DFT results

When Cu2ZnO4 (space group Fd-3m) is calculated with r2SCAN, the μ_0M_s is 0.66 T. We ran r2SCAN+U on Ga4VO8 (space group C2/m) and found that its μ_0M_s is 0.081 T. We ran r2SCAN on U20Si16C3 (space group P6/mmm) and found that its μ_0M_s is 0.50 T and its spin polarization at the Fermi level is 47 %. When iron monoboride (space group Cmcm) is calculated with r2SCAN, the μ_0M_s is 1.39 T and the spin polarization at the Fermi level is -48 %. In the lab, FeB (FeB type, Pnma) shows a saturation moment per atom of 0.56 μB (bulk magnetic measurements).